Calculated properties

compound; system; functional; remark; result
HF adsorbed on bare Ag(111); coverage 0.87 per nm², intact; r2SCAN+rVV10; -; "deformation energy of the surface 0.00 eV; deformation energy of the adsorbate 0.01 eV; interaction energy of the deformed adsorbate and surface -0.22 eV; nonlocal dispersion term of the adsorption energy -0.08 eV; zero-point energy change on adsorption 0.01 eV; highest harmonic wavenumber of the adsorbate 3775 cm-1"
atomic C adlayer on Mo/N-terminated β-Mo2N(001); supercell area of 1.08 nm²; optB88-vdW//rev-vdW-DF2; "not checked against measurements; the surface itself rearranges; may be far too high, as forms that rebuild the surface were set aside"; "mean formation energy per adsorbate (8.3 per nm², against CH4(g) and H2(g)) 1.26 eV; mean formation energy per adsorbate (9.3 per nm², against CH4(g) and H2(g)) 1.36 eV; mean formation energy per adsorbate (11.1 per nm², against CH4(g) and H2(g)) 1.78 eV"
one Mn atom on free-standing pristine monolayer h-BN; -; RPBE on r2SCAN+rVV10 geometries; "not checked against measurements; assumes that the spin changes freely"; barrier to pass through the sheet from where it lands 5.92 eV
methylated amorphous SiO2 with 2.8 Si-CH3/nm² and 1.4 OH/nm² (model of SiOCH); "reaction APTES → C9H22NO3Si* + H* (by N-H scission, opening one of the surface's Si-O bonds; APTES = (3-aminopropyl)triethoxysilane), surface cell area 1.45 nm²"; HSE06-D3(BJ)//r2SCAN+rVV10; "r2SCAN+rVV10 missed its lab check on barriers; one patch of a glass that a learned potential made; the slab may have a lower form"; "activation barrier (from the adsorbed state) 1.33 eV; transition-state energy (relative to the separated reactants) -0.22 eV"
OSG network (SiCOH) of composition Si22C22O33H66 with as many CH3 groups as silicon atoms; reaction Si-CH3 + HF → Si-F + CH4 of one molecule with one Si-CH3 bond, single site chosen for a low-energy transition state: bond length 1.86 Å, Si under attack with 2 O and 2 C neighbors, departing C with 3 H and 1 Si neighbors and angles to the bond of 110°, 111° and 112°; r2SCAN+rVV10; the glass is a bond-switching model; "zero-point correction to the energy of the molecule beside the bond before it reacts (relative to the free gas and the empty glass) 0.07 eV; zero-point correction to the transition-state energy (relative to the free gas and the empty glass) -0.02 eV; zero-point correction to the reaction energy (from the free gas and the empty glass, with the by-product removed to the gas) 0.04 eV"
the reaction CH2CH* → CH2C* + H* on Co/Si-terminated CoSi2(110); -; rev-vdW-DF2; -; "C-H distance in the transition state (breaking bond) 1.74 Å; magnitude of the transition state's imaginary frequency (rigid slab) 650 cm-1; net Bader charge on the adsorbate in the transition state -0.91 e; zero-point correction to the forward barrier -0.18 eV"
slab model of the orthorhombic Pbcn ZrO2 (101) surface (free-standing, 3 cation layers); bare slab, Miller indices for a 5.0 × 5.6 × 5.2 Å cell; r2SCAN+rVV10; "not checked against measurements; the Pbcn crystal isn't quite a minimum; the film left that phase as it relaxed, and what it became depends on the search"; "mean bond length of O bound to 2 cations (at the face with the higher vacuum level) 1.99 Å; mean Bader charge of O bound to 2 cations (at the face with the higher vacuum level) -1.27 e"
In-Ga-Zn oxide (amorphous, 4:2:3 metal atomic ratio); "In atom (with a share of the trapped electrons; neighbours O at 2.09, 2.11, 2.16 and 2.30 Å; nearest metal In at 2.80 Å; 2.07 Å from the defect) at an O vacancy holding one H (charge -1; as H on metal; the missing O was bonded to 2 In and 1 Zn; nearest metals In at 1.7 Å, In at 2.1 Å, Zn at 2.1 Å, In at 3.4 Å and In at 3.5 Å)"; HSE06 ΔSCF on r2SCAN geometries; "not checked against measurements; a learned potential made the glass; metals trap two of the electrons, and in HSE06 such forms are almost never as stable as charge +1; without the cell's charged background, about 0.2 eV higher per unit of positive charge"; core-level In 3d binding-energy shift (relative to its element's mean in the defect-free film) -0.34 eV
wurtzite-type Al0.67Sc0.33N(0001) capacitor with Ti-terminated TiN(111) electrodes at zero bias; 8 cation planes thick, ordered alloy with zigzag chains of the rarer cation, rock-salt TiN strained to fit the film, abrupt single-domain model, with 1/3 N removed for each outermost cation at its top interface, at the bottom electrode; RPBE on r2SCAN+rVV10 geometries; "the same calculation in r2SCAN+rVV10 missed its lab check; the electrode is strained by up to 5.6%; includes any change in the interface's bonding"; change in the electron barrier on polarization switching (pointing away from the electrode minus toward it) -1.11 eV
amorphous In-Ga-Zn oxide (In:Ga:Zn = 1:2:1); "Ga atom (neighbours O at 1.82, 1.82, 1.85 and 1.90 Å; nearest metal Zn at 2.70 Å; 3.07 Å from the defect) at interstitial H (charge +1; as a hydroxyl; nearest metals Zn at 2.4 Å, Zn at 2.5 Å, Zn at 2.7 Å, Ga at 3.1 Å and Ga at 3.1 Å)"; r2SCAN meta-GGA; "not checked against measurements; a learned potential made the glass; without the cell's charged background, about 0.2 eV higher per unit of positive charge; with the core hole its sign may differ"; "initial-state Ga 1s binding-energy shift (relative to its element's mean in the defect-free film) -0.15 eV; initial-state Ga 1s binding-energy shift (relative to the same atom without the defect) 0.25 eV"
low-density a-InGaZnO4 (ρ = 4.75 g/cm³); O atom (bonded to 1 In and 3 Zn at 1.83 to 2.43 Å), defect-free, melt-quenched sample 6; r2SCAN with semicore states; "such values missed their lab check; a learned potential made the glass"; quadrupole coupling C_Q of ¹⁷O -3.54 MHz
Os-for-Pt substitution in a freestanding 1T-phase PtSe2 monolayer; -; rev-vdW-DF2; "a lower bound, as the guest's own compounds aren't counted; not checked against measurements"; "formation energy when neutral (Pt-rich, with Os from hcp Os) 1.96 eV; formation energy when neutral (Se-rich, with Os from hcp Os) 1.08 eV"
Al in place of one W atom 2.2 Å below the W(110) surface; -; rev-vdW-DF2; this method missed its lab check on pure metals; "substitution energy (Al taken from solid Al, W returned to solid W) 0.21 eV; segregation energy (from the like site 4.4 Å deep, negative if this site is favored) 0.13 eV"
the (109)[010] symmetric tilt grain boundary in C11b WSi2; -; r2SCAN + Landauer transport; "this method missed its lab check on pure metals' clean boundaries; sensitive to the cell, as the crystal has few channels; may not be converged"; "specific resistance 6.40 fΩ m²; mean electron reflection probability 48.4 %; Landauer conductance per area 0.07559 ×10¹⁵ S/m²"
single C atom inserted into amorphous TiSi; mean of the supercells, without zero-point correction; PBEsol on rescaled r2SCAN geometries; "not checked against measurements; for H in metallic glasses such barriers are mostly above the measured ones; a learned potential made the glass"; "activation energy of permeation (per atom, from diamond) 1.47 eV; activation energy of diffusion 2.18 eV"
β-Si3N4(0001) with 6.0 NH2 and 6.0 NH per nm²; "reaction N-SiH(NMe2)2* + N2H4 → N-SiH(NMe2)(NHNH2)* + HNMe2 (co-reactant's ligand exchange; following N-H* + SiH(NMe2)3 → N-SiH(NMe2)2* + HNMe2; the grafted Si is bonded to one NH of the surface), 1.50 nm² cell"; transition-state theory on ωB97M-V//r2SCAN+rVV10 with a CCSD(T) cluster correction; "r2SCAN+rVV10 missed its lab check on barriers; a higher saddle may lie on the way"; "log10 of the rate constant of crossing the barrier in s⁻¹ (from the adsorbed state, 300 °C) -2.7; log10 of the rate constant of crossing the barrier in s⁻¹ (from the adsorbed state, 400 °C) -0.5"